At the HSE06 ΔSCF on r2SCAN+rVV10 geometries level, a C atom (bonded to 3 H and Al; one of 2 alike) of intact adsorbed AlMe2(OiPr) on bare, unpassivated (10-10) GaN (adsorption density 1.01 nm⁻²) (remark: not checked against measurements; at best metastable, as a reacted form is lower) shows a C 1s BE shift from the gas-phase DMAI value for C with bonds to 3 H and Al of -1.83 eV.
At the LAK on r2SCAN geometries level, an O atom (bonded to 1 In and 2 Ga at 1.83 to 2.14 Å) in amorphous In-Ga oxide (In:Ga = 1:5) (defect-free, quenched sample 4) (remark: such values missed their lab check; a learned potential made the glass) shows a nuclear quadrupole coupling constant C_Q of ¹⁷O of 3.65 MHz.
According to RPBE, Cu at the Σ9 symmetric tilt GB in bcc Mo with boundary plane (221) and tilt axis [1-10] (1.12 at/nm² of solute) (remark: the same calculation in r2SCAN missed its lab check) has a ΔE_seg of the lowest-energy segregation site vs. the most stable bulk Mo site (negative = favourable) of -1.27 eV.
At the RPBE-D3//r2SCAN+rVV10 level, SiH3(NMe2) adsorbed on fluorinated monoclinic ZrO2(001), with 7.5 bridging F per nm² (molecular adsorption, coverage 0.93 nm⁻²) (remark: not checked against measurements) shows an electronic adsorption energy ΔE_ads, exothermic negative of -0.99 eV.
At the DFT-HSE06 level, Mg on Si's site next to Si on N's site in β-Si3N4 (space group P63/m) (charge -2, spin 1/2, on the N site with 3 Si at a mean 1.74 Å, about Cs symmetry, nucleus: N with 2 Si at 1.64 to 1.65 Å and 1 Mg at 1.89 Å, 3.68 Å from the atom with the most spin) shows a ¹⁴N isotropic hyperfine coupling constant of 4.74 MHz, a ¹⁴N anisotropic hyperfine constant b (A∥ = a + 2b) of 0.70 MHz, an e²Qq/h (¹⁴N) of 1.68 MHz, a quadrupole asymmetry parameter of 0.02, an atomic spin population (Voronoi partitioning) of 0.016 electrons and a N_s↑ − N_s↓ in the atom's PAW sphere of 0.002 electrons.
At the ωB97M-V//ωB97X-D3(BJ) level, the reactant complex of the gas-phase ligand exchange PtH(MeCp)(CH3)2 + BH3 → PtH2(MeCp)(CH3) + BH2CH3 (singlet) (remark: not checked against measurements) shows a H_rel (298 K, separated reactants as zero) of -40.6 kJ mol⁻¹.
According to rev-vdW-DF2, HI on the Ru(0001) surface at a trimethylenemethane precoverage of 2.9 nm⁻² (1.02 nm² cell, tmm: trimethylenemethane) has a net adsorbate charge (Bader partitioning of the electron density) of 0.00 e, an adsorption-induced work function shift Δφ of 0.16 eV and a highest harmonic wavenumber of the adsorbate of 2174 1/cm.
At the r2SCAN + T-matrix level, Se on Si's site in diamond cubic Si (space group Fd-3m) (neutral) (remark: not checked against measurements; rough, as its electronic state depends on the k-points; sensitive to a small gap between the defect's levels) shows a f_res,min from the phonon scattering phase shifts, sharp or broad resonance of 3.0 THz.